Computed values

Q: What does r2SCAN give for trigonal BiCaTlF6 in P-31c?
A: The Tl-site V_zz is 1.36 ×10²¹ V/m², the Tl quadrupolar asymmetry parameter η_Q is 0.00, the Ca-site V_zz is 2.28 ×10²¹ V/m², the Ca quadrupolar asymmetry parameter η_Q is 0.00, the absolute value of the nuclear quadrupole coupling constant of calcium is 2.25 MHz and the highest-frequency Ca NQR line is 0.481 MHz.